compound, space group, system, functional, remark, result
amorphous InGaZnO4 surface at a coverage of 6.9 OH per nm², -, "surface O atom (bonded to Ga and In, and to Hf of the adsorbate; 0.3 Å below the adsorbate-free surface's top heavy atom) beside the adsorbed product of the step O-Hf(NEtMe)3* + H2O → O-Hf(NEtMe)2(OH)* + HNEtMe (earlier: Hf(NEtMe)4 binds at O-H and loses NEtMe as HNEtMe), coverage 0.86 per nm²", r2SCAN ΔSCF on r2SCAN+rVV10 geometries, "its lab check passed, but had no case like this; one small patch, and a learned potential made the glass; the surface is metastable, as it has a lower form; the product may have lower forms", "O 1s binding energy (referenced to the vacuum level of the adsorbate-free surface, calibrated to one measured line) 534.93 eV; XPS chemical shift of O 1s from the substrate component 0.38 eV; initial-state term of ΔEB(O 1s) relative to the substrate line 0.08 eV; final-state contribution to the O 1s core-level shift relative to the substrate peak 0.30 eV"
clean TiN(100) surface, -, "surface Ti atom (bonded to 5 N, and to C of the adsorbate; 0.1 Å below the adsorbate-free surface's top heavy atom) beside intact adsorbed MgCp2, coverage 0.86 per nm²", r2SCAN ΔSCF on r2SCAN+rVV10 geometries, "its lab check passed, but had no case like this; partly dissociated, with a bond stretched by over 18%; its calibration, in a metal, may not carry over", "binding energy of the Ti 2p3/2 photoemission line (zero at the Fermi level, calibrated using one measured line) 454.85 eV"
interstitial Si near the interface of SiO2 on Si3N4, -, "4.9 Å into the amorphous SiO2 from interface 2, bonded to 3 O at charge +4, bonded to 1 O + 2 Si at charge -2", TASK, one site in one model; shallow levels aren't counted; includes a wider rearrangement of the stack; probably a metastable form; the defect moves or rebonds away from this site; its depth differs with its charge, stable charge state at the a-Si3N4 VBM 3 e
β-Si3N4, No. 176, "substitutional bismuth impurity at the silicon site, charge -2, spin 1/2, about Cs symmetry, nucleus: N with 2 Si at 1.66 to 1.67 Å and 1 Bi at 2.39 Å, 2.39 Å from the atom with the most spin, mean of 2 alike", r2SCAN on HSE06 geometries, in a test radical the isotropic part was over 25% off the all-electron value, ¹⁴N isotropic hyperfine coupling constant 29.4 MHz; axial part b of the ¹⁴N hyperfine interaction (A∥ = a_iso + 2b) 4.45 MHz
CH4 on the Al/Rh-terminated (110) surface of RhAl at an initial CH3 coverage of 7.9 nm⁻², -, 1.01 nm² cell, rev-vdW-DF2, -, Bader net charge Q_ads 0.00 e; change in work function due to adsorption -0.03 eV; highest harmonic vibrational frequency of the adsorbate 3060 cm^-1
Q³ α-cristobalite SiO2(101) surface (4.9 SiOH nm⁻²), -, "band of the bend of OH bonded to Si (mixed with the Si-O stretch of OH bonded to Si; motion of the slab's own bonds; the highest in wavenumber of 3 such; one mode per cell) at the reacting site after the step Ta-O-H* + HfCl4 → Ta-O-HfCl3* + HCl (earlier: TaCl5 binds at O-H and loses Cl as HCl, then H2O replaces the grafted group's Cl with OH, releasing HCl (four times)), 1.6 nm² cell", r2SCAN+rVV10, such values missed their lab check in r2SCAN+rVV10; the product may have lower forms, harmonic wavenumber 1014 cm^-1
the reaction Ru(dmbd)(CO)3* → Ru(CH3C(CH)C(CH2)CH3)(CO)3* + H* on Ru(0001) precovered with 3.8 CO per nm², -, "1.59 nm² cell, dmbd: 2,3-dimethylbutadiene", rev-vdW-DF2, this method missed its lab check on clean surfaces' barriers; the clean surface's value is doubtful, "ΔΔE_TS (covered − clean, each vs. gas phase) -0.05 eV"
hydroxylated hexagonal La2O3(0001) (10.0 OH/nm²), -, "C atom (in C4H10Al; bonded to 2 H, C and Al; one of 2 alike) of the adsorbed product of the step O-H* + AlEt3 → O-AlEt2* + C2H6, coverage 0.83 per nm²", r2SCAN ΔSCF on r2SCAN+rVV10 geometries, "not checked against measurements; one of several forms of this termination; the surface is metastable, as it has a lower form; the product may have lower forms; a little less sure, as it converged slowly", "C 1s BE shift from C bound to 2 H, C and Al in gas-phase TEAl -1.96 eV; final-state part of the C 1s CLS vs. C bonded to 2 H, C and Al in gas-phase triethylaluminum -0.93 eV"